First-principles data

When the gas-phase EI fragmentation pathway AuCl(NH3) + e⁻ → [AuCl]⁺ + NH3 + 2e⁻ is calculated with r2SCAN-D4//ωB97X-D3(BJ) (remark: not checked against measurements), the thermochemical threshold at 0 K is 12.36 eV. When the 24 Ga atoms in In-Ga-Zn oxide (amorphous, 3:2:1 metal atomic ratio) (defect-free, quenched sample 1) is calculated with LAK on r2SCAN geometries (remark: such values missed their lab check; a learned potential made the glass), the mean absolute ⁷¹Ga quadrupolar coupling constant C_Q over all sites is 17.0 MHz, the magnitude of the ⁷¹Ga quadrupole coupling constant C_Q averaged over the 16 atoms with 4 O nearest neighbors is 18.2 MHz and the magnitude of the ⁷¹Ga quadrupole coupling constant C_Q averaged over the 8 atoms with 5 O nearest neighbors is 14.5 MHz. When a freestanding 0.67-nm-thick (110)-oriented thin film of Mo (molybdenum) (space group Im-3m) (3 atomic layers, with 7.1 H atoms/nm² adsorbed in an ordered layer on the top face, 300 K, current along [1-1-1], by projection on atomic spheres) is calculated with DFT-r2SCAN, the ballistic conductance projected onto the H adsorbate, normalized to the total is 0.3 %, the proportion of the total ballistic conductance G_bal in atomic plane 1, counting from the top is 38.7 %, the proportion of the total ballistic conductance G_bal in atomic plane 2, counting from the top is 20.2 % and the proportion of the total ballistic conductance G_bal in atomic plane 3, counting from the top is 40.8 %. We ran DFT-r2SCAN on a Zn atom (bonded to 4 O; 3.07 Å from the defect) at an O vacancy holding one H (charge -1; as H on metal; the missing O was bonded to 2 In, 1 Ga and 1 Zn; nearest metals Zn at 1.6 Å, Ga at 2.2 Å, In at 2.4 Å, Ga at 3.1 Å and In at 3.3 Å) in amorphous InGaZnO4 (a-InGaZnO4) (remark: not checked against measurements; a learned potential made the glass; metals trap two of the electrons, and in HSE06 such forms are almost never as stable as charge +1; without the cell's charged background, about 0.2 eV higher per unit of positive charge; with the core hole its sign may differ) and found that its initial-state Zn 1s core-level binding energy shift relative to the Zn average in the defect-free film is -0.10 eV and its change in the atom's initial-state Zn 1s binding energy on introducing the defect is -0.02 eV. When bis(ethylcyclopentadienyl)ruthenium adsorbed on a full inhibitor layer of benzenethiol (bound by PhSH → C6H5S* + ½ H2; 2.8 per nm²), less one molecule per cell, on bare TiN(100) slab (1.78 nm² cell) is calculated with r2SCAN+rVV10 (remark: its electronic state is in doubt), the nearest molecule-to-inhibitor H-H distance is 2.00 Å, the z-position of the precursor Ru relative to the top heavy atom of the undisturbed layer is 2.1 Å and the net charge of the adsorbed molecule by Bader charge analysis is 0.01 e. When an O atom (bonded to 2 In and 2 Zn at 2.04 to 2.12 Å) in amorphous In-Zn oxide (In:Zn = 1:1) (defect-free, quenched sample 1) is calculated with r2SCAN with semicore states (remark: such values missed their lab check; a learned potential made the glass), the ¹⁷O quadrupolar coupling constant C_Q is -1.95 MHz. We ran DFT-r2SCAN on interstitial H in amorphous Ga-Zn oxide (Ga:Zn = 1:2) (remark: a learned potential made the glass; not checked against measurements) and found that its σ_sites of the minimum single-hop proton hopping barrier to another O, q = +1 is 0.20 eV. When an N atom (bonded to 2 C and Ti; N-C 1.43 to 1.44 Å, N-Ti 1.95 Å) of intact adsorbed Ti(NMe2)4 on clean (110) surface of RuAl (coverage 1.00 per nm²) is calculated with r2SCAN on r2SCAN+rVV10 geometries, the ground-state Bader charge of N is -1.31 e, the q_Bader(N) with the core hole (hole charge included) is -1.22 e and the adsorbate Bader electron gain in the core-hole state (overstates charge transfer) is 0.64. We ran r2SCAN (VASP) on substitutional Hf on the Ag site at the (111) intrinsic stacking fault in Ag (elemental silver) (space group Fm-3m) and found that its QTAIM charge of Hf in the site adjacent to the fault plane is 1.6 e, its distance from Hf on the site closest to the fault plane to its nearest Ag neighbor is 2.909 Å, its off-site shift Δr(Hf) at the site closest to the fault is 0.00 Å, its Bader charge on Hf in the bulk-like region far from the fault is 1.6 e, its minimum Hf–Ag distance far from the fault plane is 2.911 Å and its distance of the Hf atom from its ideal site in the bulk-like region far from the fault is 0.00 Å. When the 180° domain wall on (21-30) in wurtzite AlN (an IDB* with a kink every 2½ cells, whose step moves those kinks, at +1% biaxial strain across the polar axis) is calculated with HSE06 on r2SCAN+rVV10 geometries (remark: not checked against measurements), the domain wall formation energy per unit area is 268.8 mJ/m² and the DW migration barrier (whole wall, one step) is 178.4 mJ/m². We ran DFT-r2SCAN on the Σ19 (532)[-111] symmetric tilt grain boundary in fcc Rh (remark: not checked against measurements) and found that its work of separation per unit area is 3.96 J m-2. We ran PBEsol ΔSCF on r2SCAN geometries on the Ge interstitial (Ge_i) in silicon-I (charge 0, atom: Ge with 7 Si at 2.37 to 2.91 Å, part of the defect) (remark: such values missed their lab check; one k-point can split like atoms by about 0.3 eV) and found that its Ge 2p core-level binding energy shift relative to substitutional Ge on the Si site in charge state 0 is 0.02 eV. When Ru(CH2CHCHCH2)(a) → Ru(CH2CHCHCH)(a) + H(a) on the Ru(0001) surface with a preadsorbed oxygen density of 11.8 atoms/nm² (1.02 nm² cell) is calculated with rev-vdW-DF2 (remark: the barrier may be too high, as the path starts above the reactants' lowest state), the d(C–H) at the transition state for the bond being cleaved is 1.64 Å, the modulus of the imaginary harmonic frequency of the transition structure on a rigid slab is 796 cm^-1, the transition-state net Bader charge of the adsorbate is 0.50 e and the ZPE(TS) − ZPE(reactant state) is -0.18 eV. When gaseous ZnS (name: zinc monosulfide) is calculated with ωB97M-V without VV10//ωB97X-D3(BJ), the permanent dipole moment (PDM) is 5.65 D. When a Ga atom (bonded to 4 O; to 5 O without the defect; 2.49 Å from the defect) at an O vacancy (charge 0; the missing O was bonded to 1 In and 2 Ga; nearest metals In at 1.4 Å, Ga at 2.0 Å, Ga at 2.5 Å, Zn at 3.5 Å and Ga at 3.5 Å) in In-Ga-Zn oxide (amorphous, 2:3:1 metal atomic ratio) is calculated with DFT-r2SCAN (remark: not checked against measurements; a learned potential made the glass; with the core hole its sign may differ), the initial-state Ga 1s core-level binding energy shift relative to the Ga average in the defect-free film is -0.25 eV and the change in the atom's initial-state Ga 1s binding energy on introducing the defect is 0.20 eV. When the reaction CH3* + H* → CH4(g) (recombinative desorption) at two bonded surface atoms (Ga-CH3 and N-H) on otherwise clean GaN(11-20) surface (1.14 nm² cell) is calculated with rev-vdW-DF2//r2SCAN+rVV10 (remark: r2SCAN+rVV10 missed its lab check on barriers), the barrier height is 2.03 eV and the reverse barrier from the adsorbed products is 1.41 eV. When a-In-Ga-Zn-O (In:Ga:Zn = 2:1:3) containing an O_i defect (at a site where it rests at charge 0 as a peroxide ion, with O bonded to Zn at 2.14 Å, In at 2.27 Å, In at 2.34 Å, and O bonded to Zn at 2.06 Å, Zn at 2.07 Å, Ga at 2.23 Å) is calculated with HSE06 (relaxed in HSE06) (remark: a learned potential made the glass; not checked against measurements, and a related check on crystals missed; one site in one model; includes a lasting rearrangement of the glass), the (2−/−) charge transition level below the CBM is 0.71 eV, the (2−/0) charge transition level above the VBM is 2.05 eV and the (2−/−) charge transition level above the VBM is 1.53 eV. When the reactant complex of the gas-phase ligand exchange MoO2Br2 + Al(N(CH3)2)3 → MoO2(N(CH3)2)Br + Al(N(CH3)2)2Br (singlet) is calculated with ωB97X-D3(BJ), the Mo-Br internuclear distance for the bond broken in going from reactants to products is 2.47 Å, the bond order (Mayer) of the Mo–Br bond broken on going from reactants to products is 1.03, the Al-N internuclear distance for the bond broken in going from reactants to products is 1.98 Å, the bond order (Mayer) of the Al–N bond broken on going from reactants to products is 0.54, the Mo–N distance (bond formed in the reaction) is 2.16 Å and the MBO(Mo–N) for the bond formed during the reaction is 0.65. We ran CCSD(T)//ωB97X-D3(BJ) on dissociative electron ionisation of an isolated TiCl(OH) molecule giving neutral Ti(OH), Cl⁺ and 2 outgoing electrons (remark: not checked against measurements; a ground state's spin is unsure) and found that its thermochemical threshold at 0 K is 18.25 eV. We ran dielectric-dependent range-separated hybrid r2SCAN on W vacancy in freestanding monolayer WSi2N4 (remark: such values missed their lab check) and found that its acceptor ionization energy (−/0) is 1.54 eV, its (−/0) charge transition level below the CBM is 1.72 eV, its (0/-1) transition level referenced to vacuum is -4.26 eV, its (2−/−) charge transition level above the VBM is 2.47 eV, its (2−/−) charge transition level below the CBM is 0.79 eV and its (-1/-2) transition level referenced to vacuum is -3.32 eV. When the etch step (*O)3SiF + COF2(g) → (*O)2SiF2 + *OCOF (COF2 breaking the Si-O back bond) on amorphous SiO2 with 4.1 OH per nm² (at the Si that starts bonded to F at 1.58, O at 1.60, O at 1.61 and O at 1.63 Å, whose 1.63 Å bond breaks, 1.45 nm² cell) is calculated with r2SCAN+rVV10 (remark: not checked against measurements; one patch of a glass that a learned potential made; one site of one small amorphous model; the reference surface relaxed to a lower form; the surface is metastable, as it has a lower form), the adsorption energy E_ads before reaction (negative = exothermic) is -0.51 eV and the reaction energy from separated reactants to product is -1.76 eV. When hydroxylated anatase TiO2(001) (4.7 terminal OH per nm²) with adsorbed SiCl4 (coverage 0.78 per nm², intact) is calculated with rev-vdW-DF2//r2SCAN+rVV10 (remark: not checked against measurements; the real surface's reconstruction is left out), the adsorbate binding energy Eb (more negative = stronger binding) is -0.45 eV. When SiHF(ads) on hex. MoSi2(10-11) (Si-term.) is calculated with RPBE//rev-vdW-DF2 (remark: the same calculation in rev-vdW-DF2 missed its lab check), the formation energy (gas-phase references: HF, SiH4, H2) is -1.39 eV. When dissociative attachment (e + ICl → I⁻ + Cl, gas phase) is calculated with ωB97M-V//ωB97X-D3(BJ) (remark: not checked against measurements), the thermochemical threshold at 0 K is -0.89 eV. We ran DFT-r2SCAN on Ta (tantalum metal) (space group Im-3m) (in tension along [211], other stresses relaxed) and found that its E_strain at tensile strain ε = 12.5% is 120.3 meV atom⁻¹, its E_strain at tensile strain ε = 15% is 157.4 meV atom⁻¹ and its E_strain at tensile strain ε = 16.2% is 176.5 meV atom⁻¹. When a neutral As atom on Si's site in 4H-SiC(000-1) with an adlayer of H (0.98 nm² cell) is calculated with HSE06-D3(BJ)//r2SCAN+rVV10 (remark: a state is metallic, and so sensitive to the k-mesh; a structure isn't fully relaxed; its electronic state is in doubt; its k-points omit Γ, so the gap may be too wide), the calculated gap of the thin slab with its surface states (with As in the second atomic layer) is 0.00 eV. We ran rev-vdW-DF2//r2SCAN+rVV10 on the reaction Ba(acac)* + F* + Hacac(g) → Ba(acac)2* + HF(g) at a top Ba atom (originally bonded to 7 F) on (111) BaF2 (1.48 nm² cell) (remark: not checked against measurements) and found that its reaction energy ΔE for taking up the ligand is 0.26 eV. When the O–O complex (O_i–O_i) in β-silicon nitride (space group P6_3/m) (charge -1, spin 1/2, about C1 symmetry, nucleus: N with 1 N at 1.36 Å and 2 Si at 1.73 to 1.75 Å, 1.36 Å from the atom with the most spin) is calculated with DD-PBE0 on HSE06 geometries (remark: the sign means little, as η is near 1), the ¹⁴N quadrupole coupling constant e²qQ/h is -4.72 MHz. We ran scalar-relativistic CCSD(T) on a single gas-phase pair of neutral Ge and Re atoms (lowest electronic state found, relative to the separate atoms) (remark: not checked against measurements; lacks spin-orbit coupling, which matters here; less sure, as one determinant describes the pair poorly) and found that its pair potential V(r) at r = 1.3 Å is 46.73 eV and its pair potential V(r) at r = 1.5 Å is 17.83 eV. When the reaction Li* + F* + CH3OH(g) → Li vacancy + Li(OCH3)(g) + HF(g) at a top Li atom (originally bonded to 5 F) on (100) LiF (1.18 nm² cell) is calculated with rev-vdW-DF2//r2SCAN+rVV10 (remark: r2SCAN+rVV10 missed its lab check on which materials etch), the overall energy of reaction per atom etched is 4.49 eV. We ran r2SCAN+rVV10 on a freestanding (10-10)-oriented film of wurtzite ZnO (P63mc, 6 cation layers thick) (2×1 cell, with 3 HF taken up on each face per 34 Å² cell) (remark: not checked against measurements) and found that its mean effective coordination number CN_eff for cation plane 1 from the top surface and its counterpart from the bottom surface is 4.4, its mean effective coordination number CN_eff for cation plane 2 from the top surface and its counterpart from the bottom surface is 4.0 and its mean effective coordination number CN_eff for cation plane 3 from the top surface and its counterpart from the bottom surface is 4.0. We ran ωB97M-V//ωB97X-D3(BJ) on the gas-phase dissociative ionization e⁻ + CClBr2I → CClBr2 + I⁺ + 2 e⁻ and found that its thermochemical threshold at 0 K is 11.91 eV.